Calculated properties

NbRb2F4 (space group I4/mmm) was studied in LDA, where its heat of formation equals -2.47 eV atom⁻¹.